DFT results

epsilon-Cu₃Sn in Pmmn, orthorhombic, uniaxial strain ∥ [010]: -1.2% by r²SCAN => electronic DOS in a window of about ±0.2 eV centered on the Fermi energy 0.261 states/eV per atom, E_strain 0.651 meV/atom, axial stress under uniaxial loading (tensile positive) -1.078 GPa
Y₃RuGa₃Ge₂ in P6̄2m, hexagonal by optB88-vdW => electronic DOS in a window of about ±0.2 eV centered on the Fermi energy 0.367 states/eV per atom
Ba₂MgAgAl₄ in C2/m, monoclinic, uniaxial strain ∥ [010]: -1.6% by GGA-PBEsol => electronic DOS in a window of about ±0.2 eV centered on the Fermi energy 0.684 states/eV per atom, E_strain 1.293 meV/atom, axial stress under uniaxial loading (tensile positive) -0.955 GPa
beta-Cr2N in P-31m by HISS => electronic DOS in a window of about ±0.2 eV centered on the Fermi energy 0.238 states/eV per atom
Sc₅Ag₄In in P4/mmm, tetragonal, biaxially strained by +0.75% in the (001) plane by GGA-PBEsol => electronic DOS in a window of about ±0.2 eV centered on the Fermi energy 0.864 states/eV per atom, E_strain 0.599 meV/atom, average in-plane stress (σ_xx + σ_yy)/2 (tensile > 0) 0.719 GPa
Sn2Si4GeC in Pm, +1.12% shear strain between [001] and [010] by r²SCAN => electronic DOS in a window of about ±0.2 eV centered on the Fermi energy 0.082 states/eV per atom, E_strain 0.442 meV/atom, shearing stress 0.602 GPa
ScTiMn₄ in F4̄3m, cubic, up-up-down-down antiferromagnetic order by LDA => electronic DOS in a window of about ±0.2 eV centered on the Fermi energy 1.515 states/eV per atom, maximum local spin moment 0.000 μB
U₂CoPtPb in Pmc2₁, orthorhombic by GGA-PBEsol => electronic DOS in a window of about ±0.2 eV centered on the Fermi energy 2.167 states/eV per atom, DOS spin polarization near E_F 67.73 %, maximum local spin moment 1.449 μB
Pd2Pb in P63/mmc by r²SCAN => electronic DOS in a window of about ±0.2 eV centered on the Fermi energy 0.474 states/eV per atom
BaAg₂Ge₃ in P6/mmm, hexagonal by HSE (remark: doubtful: the k-mesh, or the interpolation on it, may be too coarse) => electronic DOS in a window of about ±0.2 eV centered on the Fermi energy 0.276 states/eV per atom
La₃Pd₂Ge₂ in Immm, orthorhombic by r²SCAN => electronic DOS in a window of about ±0.2 eV centered on the Fermi energy 0.749 states/eV per atom
Ni3Si4 in C2/m by vdW-DF2 => electronic DOS in a window of about ±0.2 eV centered on the Fermi energy 0.338 states/eV per atom